Computed values

Q: What does ωB97X-D3(BJ) give for gaseous N2⁺ (doublet, cation of: nitrogen)?
A: The Hirshfeld net atomic charge on each nitrogen is 0.50 e and the Hirshfeld spin population ρ$_{spin}$ of each N is 0.50.

Q: What does ωB97X-D3(BJ) give for gaseous C2N2 (name: cyanogen)?
A: The Hirshfeld net atomic charge on each nitrogen is -0.14 e and the Hirshfeld net atomic charge on each carbon is 0.14 e.